{"compound": "CsKSn2I6", "space_group": "P4/mmm", "system": "1 + 1 superlattice", "method": "LAK", "electron effective mass m* [m0]": 0.12}
{"compound": "CuGeO2", "space_group": "P3m1", "method": "DFT-PBE", "net magnetization [μ_B/atom]": 0.06}